Simulation summary

r²SCAN predicts that SrScAlTiO6 (No. 4) has a density ρ of 4.76 g/cm³, an energy relative to competing phases of 100 meV atom⁻¹ and an E_coh of 6.52 eV per atom.

r²SCAN gives Mo5As4 (No. 87) a density ρ of 8.49 g/cm³, an E_coh of 4.72 eV per atom and a N(EF) of 0.408 per eV per atom.

r2SCAN+rVV10 predicts that MgScVS4 (No. 8) has a density ρ of 3.09 g/cm³ and an E_coh of 4.96 eV per atom.

r²SCAN gives Co4CuC4 (No. 164) a density ρ of 5.84 g/cm³, an energy relative to competing phases of 193 meV atom⁻¹, an E_coh of 5.72 eV per atom and a N(EF) of 0.26 per eV per atom.

r²SCAN gives Ta7C (No. 194) a density ρ of 15.71 g/cm³, an energy relative to competing phases of 275 meV atom⁻¹, an E_coh of 7.91 eV per atom and a N(EF) of 0.99 per eV per atom.

r²SCAN predicts that Th3Mo2Os5 (R-3m) has a density ρ of 15.88 g/cm³, an energy relative to competing phases of 52 meV atom⁻¹, an E_coh of 7.13 eV per atom and a N(EF) of 0.93 per eV per atom.

r²SCAN predicts that Ca3La12Ni5N15 (No. 3) has a density ρ of 6.29 g/cm³, an energy relative to competing phases of 23 meV atom⁻¹, an E_coh of 5.47 eV per atom and a N(EF) of 0.28 per eV per atom.

r²SCAN predicts that PrCo3Cu2 (P6/mmm) has a density ρ of 8.34 g/cm³, an energy relative to competing phases of 57 meV atom⁻¹ and a N(EF) of 0.38 per eV per atom.

r2SCAN+rVV10 gives AuSn2SiAs3 (P1) a density ρ of 7.06 g/cm³, an energy relative to competing phases of 47 meV atom⁻¹, an E_coh of 3.61 eV per atom and a N(EF) of 0.20 per eV per atom.

r2SCAN+U gives NaMn2O4 (No. 62) a density ρ of 4.61 g/cm³ and an energy relative to competing phases of -19 meV atom⁻¹.

r²SCAN gives AuPO3 (No. 52) a density ρ of 4.94 g/cm³, an energy relative to competing phases of 48 meV atom⁻¹ and an E_coh of 4.58 eV per atom.

r2SCAN+U gives Nb2VO5 (No. 9) a density ρ of 5.79 g/cm³ and an energy relative to competing phases of 55 meV atom⁻¹.